Ta2Si in #140, magnesium incorporated on the tantalum sublattice, substituted fraction x = 1/16
functional: DFT-PBEsol
substitution energy: 1.48 eV

fergusonite YNbO4 in C2/c, Pb substituting for Y, 1 in 4
functional: PET-OMat-S (machine-learned potential)
substitution energy: 7.68 eV